Simulation summary

According to PBEsol+DMFT, a neutral Ga vacancy (site 1 of 2) in MnGa2S3Te (space group P1) (35-atom cell) has a largest lasting moment of a d shell in the paramagnet of 4.782 μB and a largest instantaneous moment of a d shell of 4.805 μB.